First-principles data

1. hydroxylated α-quartz SiO<sub>2</sub>(0001) with 9.7 geminal silanols per nm², etch step (*O)2Si(OH)2 + HF(g) + NH3(g) → (*O)SiF(OH)2 + *OH + NH3(g) (HF breaking the Si-O back bond, with NH3 as the proton's relay), surface unit cell of 1.44 nm²: HSE06-D3(BJ)//r2SCAN+rVV10 (remark: r2SCAN+rVV10 missed its lab check on barriers; a lower path may exist) energy barrier from the adsorbed state 1.63 eV